First-principles data

Calculations on baddeleyite-type NbNO (+3% (001) biaxial strain, out-of-plane dimension fixed) with r2SCAN+rVV10 (remark: doubtful) yield a hole conductivity effective mass (directional harmonic mean) of 1.182 m₀.

With MACE-MPA-0 (machine-learned potential), we obtain for Li2SnN2 in P-3m1 (+1.12% shear strain between [0001] and [1-100]) a frequency of the lowest Γ-point optical mode (negative values denote imaginary frequencies) of 210.1 cm⁻¹.

With DFT-PBE, we obtain for Mg6ZnS7 in R-3m (biaxially strained by -2.25% in the (0001) plane) a lattice parameter a of 3.604 Å, a length of lattice vector c of 63.93 Å, a D_calc of 3.017 g cm⁻³, an average nearest-neighbour interatomic distance of 2.574 Å, a shortest bond length from S to its first coordination sphere of 2.542 Å and a longest S bond length in the first coordination shell of 2.593 Å.

Calculations on K2NCl in P-6m2 with DFT (LDA) yield a DOS within ~0.2 eV of EF of 0.674 states/eV per atom.